Computed values

Cd2B2O5 [P-1], self-trapped hole (STH)
functional: r²SCAN
trapping energy: 0.81 eV
level above valence band: 1.96 eV
distortion energy: 1.15 eV
hopping barrier: 0.32 eV

ThBa3Se5S2 [Imm2], self-trapped hole (STH)
functional: r2SCAN+rVV10
trapping energy: 0.07 eV
level above valence band: 0.44 eV
distortion energy: 0.37 eV
hopping barrier: 0.07 eV

AlZn2O2N [Cmc2_1], self-trapped hole (STH)
functional: r²SCAN
trapping energy: 0.30 eV
level above valence band: 0.98 eV
distortion energy: 0.68 eV
hopping barrier: 0.11 eV

double perovskite Ca2NaIO6, self-trapped hole (STH)
functional: r²SCAN
trapping energy: 0.91 eV
level above valence band: 2.36 eV
distortion energy: 1.45 eV

CsNbB2O6 [Pmn21], self-trapped electron
functional: r²SCAN
trapping energy: 0.27 eV
level below conduction band: 1.31 eV
distortion energy: 1.04 eV

Ba3Sb2O [Pbam], electron self-trapping
functional: r2SCAN+rVV10
trapping energy: 0.10 eV
level below conduction band: 0.57 eV
distortion energy: 0.47 eV

Mg2TeSe [I-42d], self-trapped hole (STH)
functional: r2SCAN+rVV10
trapping energy: 0.15 eV
level above valence band: 0.70 eV
distortion energy: 0.55 eV

Al3AgAs2Te2 [P-4m2], electron self-trapping
functional: r2SCAN+rVV10
remark: no self-trapped carrier was found
trapping energy: 0.00 eV

spinel Ga2ZnO4, electron self-trapping
functional: r²SCAN
remark: no self-trapped carrier was found
trapping energy: 0.00 eV

NiMgLa2O6 [R-3], electron self-trapping
functional: r²SCAN
trapping energy: 0.24 eV
level below conduction band: 0.76 eV
distortion energy: 0.52 eV
hopping barrier: 0.11 eV

Ag3Sn2Si3P6 [I-43m], self-trapped hole
functional: r²SCAN
remark: no self-trapped carrier was found
trapping energy: 0.00 eV

CNAS (NbAl3Ca3Si2O14), electron self-trapping
functional: r²SCAN
trapping energy: 0.92 eV
level below conduction band: 2.33 eV
distortion energy: 1.41 eV
hopping barrier: 0.36 eV

UO2Cl2 [Pnma], self-trapped hole (STH)
functional: r²SCAN
trapping energy: 0.79 eV
level above valence band: 2.00 eV
distortion energy: 1.21 eV

SrSnF6 [Fm-3m], self-trapped hole
functional: r²SCAN
trapping energy: 1.79 eV
level above valence band: 4.66 eV
distortion energy: 2.87 eV

TmCaLiF6 [P4_2nm], self-trapped hole (STH)
functional: r²SCAN
trapping energy: 2.21 eV
level above valence band: 4.60 eV
distortion energy: 2.39 eV
hopping barrier: 0.58 eV

Ge(SO3)2 [P21/c], self-trapped electron
functional: r²SCAN
trapping energy: 0.48 eV
level below conduction band: 2.18 eV
distortion energy: 1.70 eV
hopping barrier: 0.41 eV

CuC3NH4I [P-1], self-trapped hole (STH)
functional: r2SCAN+rVV10
remark: no self-trapped carrier was found
trapping energy: 0.00 eV

ZnC2O4 [P21/c], self-trapped hole
functional: r²SCAN
trapping energy: 0.66 eV
level above valence band: 2.56 eV
distortion energy: 1.90 eV
hopping barrier: 0.54 eV

AgBO2 [Cc], self-trapped hole (STH)
functional: r²SCAN
remark: no self-trapped carrier was found
trapping energy: 0.00 eV

InScTe3 [Cmc2_1], self-trapped hole (STH)
functional: r2SCAN+rVV10
remark: no self-trapped carrier was found
trapping energy: 0.00 eV

Mg2SrN2 [P-3m1], electron self-trapping
functional: r²SCAN
remark: no self-trapped carrier was found
trapping energy: 0.00 eV

AlGaZn3Se6 [R3], electron self-trapping
functional: r²SCAN
remark: no self-trapped carrier was found
trapping energy: 0.00 eV

NdTlS2 [R-3m], self-trapped hole (STH)
functional: r2SCAN+rVV10
remark: no self-trapped carrier was found
trapping energy: 0.00 eV

Bi10Mo3O24 [C2], self-trapped electron
functional: r²SCAN
trapping energy: 0.82 eV
level below conduction band: 1.80 eV
distortion energy: 0.98 eV

Ca2VO4Cl [Pbcm], self-trapped hole
functional: r²SCAN
trapping energy: 0.81 eV
level above valence band: 2.28 eV
distortion energy: 1.47 eV
hopping barrier: 0.12 eV

Ag3BO3 [R-3c], electron self-trapping
functional: r²SCAN
remark: no self-trapped carrier was found
trapping energy: 0.00 eV

AgLaBaSe2S [Cmcm], electron self-trapping
functional: r2SCAN+rVV10
remark: no self-trapped carrier was found
trapping energy: 0.00 eV

Zn2Ge2AsP3 [C2], self-trapped hole
functional: r²SCAN
remark: no self-trapped carrier was found
trapping energy: 0.00 eV

CdAg2SiTe2Se2 [C2], electron self-trapping
functional: r2SCAN+rVV10
remark: no self-trapped carrier was found
trapping energy: 0.00 eV

Pt2TlSe3 [P-3m1], self-trapped hole (STH)
functional: r²SCAN
remark: no self-trapped carrier was found
trapping energy: 0.00 eV

InMgCuTe3 [Cm], self-trapped hole (STH)
functional: r2SCAN+rVV10
remark: no self-trapped carrier was found
trapping energy: 0.00 eV

C12H18Br4 [Cc], self-trapped hole (STH)
functional: r2SCAN+rVV10
trapping energy: 0.18 eV
level above valence band: 0.43 eV
distortion energy: 0.25 eV